DFT results

According to DFT-r2SCAN, Cs2AgF4 [I4/mmm] has an avg. spin mag. moment per Ag (own + induced) of 0.99 μ_B.
At the DFT-r2SCAN level, LaZn12 [I4/mmm] shows a zz component of the La electric-field-gradient tensor in its principal axis system of 3.25 ×10²¹ V/m², an EFG asymmetry parameter η at the La site of 0.00, a La quadrupolar coupling constant CQ (absolute value) of 16.2 MHz and a highest La NQR frequency of 3.47 MHz.
At the DFT-r2SCAN level, Sr3RuN3 [Cmcm] shows a rate of change of the band gap with pressure of -17.3 meV/GPa, a computed derivative of the band gap with respect to ln V of 1.36 eV, a computed volume deformation potential of the minimum direct band gap of 1.24 eV, a d(log moment)/d(log volume) of 0.50 and a bulk modulus B of 78.8 GPa.
According to DFT-r2SCAN, orthorhombic calcium difluoride has an average atomic basin volume of calcium from Bader analysis of 11.1 Å³ and an average atomic basin volume of fluorine from Bader analysis of 12.9 Å³.